{"formula": "monoclinic RhTeCl", "sg": "#12", "case": "2D form, 2 ML", "xc": "optB88-vdW", "CBM depth below vacuum [eV]": 4.50}
{"formula": "monoclinic CuPdBr6", "sg": "#12", "case": "2D form, 2 ML", "xc": "r2SCAN+D3(BJ)", "CBM depth below vacuum [eV]": 6.10}
{"formula": "monoclinic SrBa2B2O6(100)", "sg": "#12", "case": "8.5 Å thin film", "xc": "HSE06", "CBM depth below vacuum [eV]": 0.81}
{"formula": "trigonal RhRb2F6(11-20)", "sg": "#164", "case": "8.8 Å thin film", "xc": "r2SCAN+D3(BJ)", "CBM depth below vacuum [eV]": 6.20}
{"formula": "monoclinic ordered In0.5Al0.5S(100)", "sg": "#5", "case": "10.0 Å thin film", "xc": "HSEsol", "CBM depth below vacuum [eV]": 3.14}
{"formula": "orthorhombic Sn2Pb3Se5(001)", "sg": "#71", "case": "10.7 Å thin film", "xc": "r2SCAN", "CBM depth below vacuum [eV]": 4.71}
{"formula": "Ge2SeTe", "sg": "Pmc21", "case": "sheet, 1 layer", "xc": "r2SCAN+rVV10", "remark": "doubtful", "CBM depth below vacuum [eV]": 3.40}
{"formula": "tetragonal In2CuAsS2(100)", "sg": "#119", "case": "8.1 Å thin film", "xc": "PBEsol", "CBM depth below vacuum [eV]": 4.53}
{"formula": "hexagonal lithium chloride(11-20)", "sg": "#194", "case": "10.6 Å thin film", "xc": "SCAN", "CBM depth below vacuum [eV]": 1.46}
{"formula": "ordered BiSbS1.5Te1.5", "case": "2D form", "xc": "r2SCAN", "CBM depth below vacuum [eV]": 4.89}
{"formula": "orthorhombic Pb3TeO4I2(010)", "sg": "#38", "case": "11.4 Å thin film", "xc": "LDA", "CBM depth below vacuum [eV]": 4.60}
{"formula": "orthorhombic ordered In0.2Ga0.8Sb(100)", "sg": "#44", "case": "8.8 Å thin film", "xc": "r2SCAN", "CBM depth below vacuum [eV]": 3.94}
{"formula": "monoclinic ordered AlP0.8As0.2(010)", "sg": "#8", "case": "7.8 Å thin film", "xc": "HISS", "CBM depth below vacuum [eV]": 4.10}
{"formula": "rhombohedral Cr2Ta2O11", "sg": "#166", "case": "2D form, 2 ML", "xc": "LDA+U", "CBM depth below vacuum [eV]": 6.60}
{"formula": "monoclinic IrK2O4(001)", "sg": "#12", "case": "11.6 Å thin film", "xc": "HSE06", "remark": "doubtful", "CBM depth below vacuum [eV]": 2.84}
{"formula": "MgSbSe2Br", "case": "film with its surfaces parallel to the (110) planes, with a thickness of about 11 Å, orientation given in the ordered crystal's own axes", "xc": "r2SCAN", "CBM depth below vacuum [eV]": 4.16}
{"formula": "orthorhombic MnRbCs2O4(100)", "sg": "#44", "case": "6.3 Å thin film", "xc": "HSE06", "CBM depth below vacuum [eV]": 1.51}
{"formula": "SrFeO2Cl", "sg": "C2/m", "case": "(100) surface, 9.5 Å film", "xc": "HSE06", "remark": "not the ground state", "CBM depth below vacuum [eV]": 4.42}
{"formula": "monoclinic V3SrO8(110)", "sg": "#12", "case": "9.3 Å thin film", "xc": "PBEsol", "CBM depth below vacuum [eV]": 4.62}
{"formula": "orthorhombic AgAuK2O4(010)", "sg": "#38", "case": "6.4 Å thin film", "xc": "r2SCAN", "CBM depth below vacuum [eV]": 3.95}
{"formula": "monoclinic SnBa5S6(010)", "sg": "#12", "case": "13.3 Å thin film", "xc": "r2SCAN+SOC", "CBM depth below vacuum [eV]": 0.98}
{"formula": "BiSO3F", "sg": "P21/m", "case": "(010) surface, 10.6 Å film", "xc": "PBEsol", "CBM depth below vacuum [eV]": 3.47}
{"formula": "anatase-type zirconium oxide(110)", "sg": "#141", "case": "4.2 Å thin film", "experimental value": "ZrO2 (phase not stated): electron affinity 2.4 eV", "xc": "HSE06@PBE", "CBM depth below vacuum [eV]": 1.83}
{"formula": "cubic barium calcium tungsten oxide(110)", "case": "11.8 Å thin film", "xc": "r2SCAN+rVV10", "CBM depth below vacuum [eV]": 2.18}
{"formula": "rhombohedral ordered Hg0.6Zn0.4Te(11-20)", "sg": "#160", "case": "9.0 Å thin film", "xc": "HISS", "CBM depth below vacuum [eV]": 3.80}
{"formula": "orthorhombic ordered Sc0.2In0.6Ga0.2N(100)", "sg": "#44", "case": "3.4 Å thin film", "xc": "r2SCAN+D3(BJ)-ATM", "remark": "doubtful: the cells may differ in a second way, such as a distortion that only some of them made, so their differences needn't come from the stated change", "CBM depth below vacuum [eV]": 3.68}
{"formula": "HfGeN2O", "sg": "Cc", "case": "(010) surface, 12.3 Å film", "xc": "HSE06", "CBM depth below vacuum [eV]": 2.58}
{"formula": "tetragonal HgSb2(110)", "sg": "#141", "case": "8.2 Å thin film", "xc": "HSE12s", "CBM depth below vacuum [eV]": 3.74}
{"formula": "orthorhombic MgCa2S3(010)", "sg": "#71", "case": "13.8 Å thin film", "xc": "LDA", "CBM depth below vacuum [eV]": 2.66}
{"formula": "hexagonal trilithium arsenide(0001)", "sg": "#194", "case": "3.9 Å thin film", "xc": "PBEsol", "CBM depth below vacuum [eV]": 1.86}
{"formula": "monoclinic lanthanum titanium trioxide(001)", "sg": "#12", "case": "11.7 Å thin film", "xc": "r2SCAN", "CBM depth below vacuum [eV]": 2.53}
{"formula": "wolframite-type gallium orthoniobate(001)", "case": "12.4 Å thin film", "xc": "r2SCAN", "CBM depth below vacuum [eV]": 4.03}